Simulation summary

Within r2SCANh, double perovskite LiBa2ReO6 (Fm-3m) is found to have a computed direct band gap of 3.16 eV, a computed E_g^SOC of 3.08 eV, a ρ of 7.03 g/cm3 and a decomposition energy (negative if stable) of -89 meV/atom.
Within PBE0, CsNbF6 (cesium hexafluoroniobate) (P3m1) is found to have a computed direct band gap of 8.63 eV and a ρ of 2.97 g/cm3.
Within DFT-HSE06, RbGaGe2S6 (P1) is found to have a computed direct band gap of 3.83 eV.
Within DFT-HSE06, AgZn2InS4 (Pmn21) is found to have a computed direct band gap of 2.27 eV, a ρ of 4.49 g/cm3 and a decomposition energy (negative if stable) of 14 meV/atom.
LiScS2 (I41/amd) was studied in DFT-HSE06, where its computed direct band gap equals 2.29 eV.
Within DFT-HSE06, Rb3ScAs2O6 (P-3m1) is found to have a computed direct band gap of 4.56 eV.
Within r2SCAN+U, SrCo2SbO6 (P312) is found to have a computed direct band gap of 2.84 eV.
Within r2SCAN+U, Na2NiSn2O6 (C2/m) is found to have a computed direct band gap of 2.73 eV.
Within DFT-HSE06, Ag2SeCl6 (R-3) is found to have a computed direct band gap of 3.26 eV.
CsSb (P212121) was studied in DFT-HSE06, where its computed direct band gap equals 1.12 eV. Experimentally, it has a band gap of 0.8 eV.
KNaCoO3 (I4mm) was studied in r2SCAN+U, where its computed direct band gap equals 0.73 eV.
Within r2SCAN+rVV10, WO2F2 (tungsten difluoride dioxide) (R3m) is found to have a computed direct band gap of 4.04 eV.
RbZnScTe3 (Cmcm) was studied in DFT-HSE06, where its computed direct band gap equals 1.72 eV.
Li3Mn2Cr3S8 (P-3m1) was studied in r2SCAN+rVV10, where its computed direct band gap equals 1.07 eV.
Within r2SCAN+rVV10, SrInAlSe4 (Ama2) is found to have a computed direct band gap of 2.81 eV.
Within DFT-HSE06, LiCrS2 (P-3m1) is found to have a computed direct band gap of 2.54 eV.